DFT results

Q: What does MACE-MPA-0 (machine-learned potential) give for ZrSnO4 in #109?
A: The mixing energy relative to SnO2 and ZrO2 in the P42/mnm structure is 53.69 meV/atom.

Task: estimate the MACE-MPA-0 (machine-learned potential) result for ZrSn3O8 in #71.
Answer: mixing energy relative to SnO2 and ZrO2 in the P42/mnm structure 32.43 meV/atom